First-principles data

* clean β-Si3N4(0001) surface, surface Si atom (bonded to 4 N; 0.6 Å below the adsorbate-free surface's top heavy atom) beside reacted WF6 (split into F4W (on N and Si) and 2 × F (on Si)), coverage 0.67 per nm²: r²SCAN ΔSCF on r²SCAN+rVV10 geometries (remark: its lab check passed, but had no case like this; the surface is metastable, as it has a lower form; other products may be lower) Si 2p3/2 core ionization energy (relative to the vacuum level of the surface with no adsorbate, calibrated using one experimental peak) 107.55 eV, silicon 2p3/2 core-electron binding energy shift (ΔCEBE) from the same level in the substrate 0.74 eV, Si 2p3/2 CLS in the initial-state approximation, relative to the substrate peak 0.99 eV, core-hole screening contribution to the Si 2p3/2 BE shift relative to the substrate signal -0.25 eV
* amorphous SiO2 surface with OH at an areal density of 4.1 nm⁻², Si atom (in Cl4HOSi2; bonded to 3 Cl and Si) of the adsorbed product of the step O-Si(SiCl3)Cl2* + H2O → O-Si(SiCl3)Cl(OH)* + HCl (earlier: Si2Cl6 binds at O-H and loses Cl as HCl; SiCl3 = trichlorosilyl), coverage 0.69 per nm²: HSE06 ΔSCF on r²SCAN+rVV10 geometries (remark: its lab check passed, but had no case like this; one small patch, and a learned potential made the glass; the surface is metastable, as it has a lower form; the product may have lower forms) Si 2p3/2 core ionization energy (relative to the vacuum level of the surface with no adsorbate, calibrated using one experimental peak) 108.65 eV, silicon 2p3/2 core-electron binding energy shift (ΔCEBE) from the same level in the substrate -0.26 eV
* bare CoSi2(111), ending in a Si-Co-Si trilayer, surface Si atom (bonded to 3 Co and 3 Si, and to C of the adsorbate; level with the adsorbate-free surface's top heavy atom) beside intact adsorbed CH3, coverage 0.91 per nm²: RPBE ΔSCF on r²SCAN+rVV10 geometries (remark: its lab check passed, but had no case like this) BE(Si 2p3/2) relative to the Fermi edge with single-line experimental calibration 99.07 eV, silicon 2p3/2 core-electron binding energy shift (ΔCEBE) from the same level in the substrate -0.43 eV
* bare (001) surface of C54-TiSi2, surface Si atom (bonded to Si and 3 Ti, and to O and N of the adsorbate; 0.1 Å below the adsorbate-free surface's top heavy atom) beside reacted NO (split into N (on Si and Ti) and O (on Si and Ti)), coverage 0.64 per nm²: PBEsol ΔSCF on r²SCAN+rVV10 geometries (remark: its lab check passed, but had no case like this; the thin slab distorts; the surface is metastable, as it has a lower form; other products may be lower) BE(Si 2p3/2) relative to the Fermi edge with single-line experimental calibration 100.37 eV, silicon 2p3/2 core-electron binding energy shift (ΔCEBE) from the same level in the substrate 1.22 eV
* F–Si(100)(2×1) with one Si–F bond per dimer atom, Si atom (in C3H9Si; bonded to 3 C, and to F of the surface) of reacted SiHMe3 (split into C3H9FSi (with F from the slab, with no bond to the surface) and H (on Si)), coverage 0.85 per nm²: r²SCAN ΔSCF on r²SCAN+rVV10 geometries (remark: its lab check passed, but had no case like this; other products may be lower) Si 2p3/2 core ionization energy (relative to the vacuum level of the surface with no adsorbate, calibrated using one experimental peak) 107.09 eV, silicon 2p3/2 core-electron binding energy shift (ΔCEBE) from the same level in the substrate 1.55 eV, Si 2p3/2 CLS in the initial-state approximation, relative to the substrate peak -0.73 eV, core-hole screening contribution to the Si 2p3/2 BE shift relative to the substrate signal 2.28 eV
* clean (010) face of orthorhombic NiSi (Pnma, shortest axis b), Si atom (in ClH2Si; bonded to 2 H and Cl, and to Si of the surface) of reacted SiH2Cl2 (split into ClH2Si (on Ni and Si) and Cl (on Si)), coverage 0.89 per nm²: r²SCAN ΔSCF on r²SCAN+rVV10 geometries (remark: its lab check passed, but had no case like this; the thin slab distorts; the surface is metastable, as it has a lower form; other products may be lower) BE(Si 2p3/2) relative to the Fermi edge with single-line experimental calibration 100.69 eV, silicon 2p3/2 core-electron binding energy shift (ΔCEBE) from the same level in the substrate 1.13 eV, Si 2p3/2 CLS in the initial-state approximation, relative to the substrate peak 0.08 eV, core-hole screening contribution to the Si 2p3/2 BE shift relative to the substrate signal 1.05 eV
* surface-hydroxylated (0001) α-Al2O3 (areal density of bridging OH = 15.3 nm⁻²), Si atom (in Cl2HSi; bonded to H and 2 Cl, and to O of the surface) of the adsorbed product of the step O-H* + SiHCl3 → O-SiHCl2* + HCl, coverage 0.73 per nm²: HSE06 ΔSCF on r²SCAN+rVV10 geometries (remark: its lab check passed, but had no case like this; the product may have lower forms) Si 2p3/2 core ionization energy (relative to the vacuum level of the surface with no adsorbate, calibrated using one experimental peak) 106.82 eV
* hydroxylated monoclinic HfO2(-111) surface (2.3 terminal OH/nm², 2.3 bridging OH/nm²), Si atom (in C6H15O3Si; bonded to 3 O, and to 2 O of the surface) of the adsorbed product of the step O-H* + Si(OEt)4 → O-Si(OEt)3* + EtOH, coverage 0.76 per nm²: HSE06 ΔSCF on r²SCAN+rVV10 geometries (remark: its lab check passed, but had no case like this; the product may have lower forms) Si 2p3/2 core ionization energy (relative to the vacuum level of the surface with no adsorbate, calibrated using one experimental peak) 107.20 eV
* clean W(110), Si atom (bonded to 3 C and Cl) of intact adsorbed SiMe3Cl, coverage 0.88 per nm²: RPBE ΔSCF on r²SCAN+rVV10 geometries (remark: its lab check passed, but had no case like this; at best metastable, as a reacted form is lower; a charge-transfer final state, so the main line may lie higher) BE(Si 2p3/2) relative to the Fermi edge with single-line experimental calibration 101.34 eV
* bare β-Ga2O3(010), Si atom (in C3H9Si; bonded to 3 C, and to O of the surface) of the adsorbed product of the step SiMe3(NMe2) → SiMe3* + NMe2*, coverage 0.73 per nm²: r²SCAN ΔSCF on r²SCAN+rVV10 geometries (remark: its lab check passed, but had no case like this; the surface is metastable, as it has a lower form; the product may have lower forms) Si 2p3/2 core ionization energy (relative to the vacuum level of the surface with no adsorbate, calibrated using one experimental peak) 106.91 eV
* bare amorphous InGaZnO4, Si atom (bonded to 2 N and 2 C) of intact adsorbed SiMe2(NMe2)2, coverage 0.86 per nm²: HSE06 ΔSCF on r²SCAN+rVV10 geometries (remark: its lab check passed, but had no case like this; one small patch, and a learned potential made the glass) Si 2p3/2 core ionization energy (relative to the vacuum level of the surface with no adsorbate, calibrated using one experimental peak) 108.00 eV
* clean Co(0001), Si atom (in C2H6Si; bonded to 2 C, and to 2 Co of the surface) of the adsorbed product of the step SiMe3* → SiMe2* + Me* (earlier: SiMe3(NMe2) dissociates at its bond to NMe2), coverage 1.19 per nm²: r²SCAN ΔSCF on r²SCAN+rVV10 geometries (remark: its lab check passed, but had no case like this; the product may have lower forms) BE(Si 2p3/2) relative to the Fermi edge with single-line experimental calibration 99.07 eV